La2PtAu (R-3m)
functional: OFR2
theoretical band gap: 0.0 eV

CuLuO₂ (P6₃/mmc, hexagonal)
functional: DFT-PBEsol
elastic constant C13: 103.1 GPa
elastic constant C33: 320.2 GPa
elastic constant C44: 14.45 GPa
Poisson's ratio (Hill average): 0.372

Co₂Ni₄Pt₃ (C2/m, monoclinic)
functional: EAM (force field)
bulk modulus: 186 GPa

Ca₂GaZn (Fm3̄m, cubic), lattice fixed to that of Ca₂AuGa
functional: SCAN
density of states within about 0.2 eV of the Fermi level: 0.519 states/eV per atom
mean Fermi velocity: 7.382 10⁵ m/s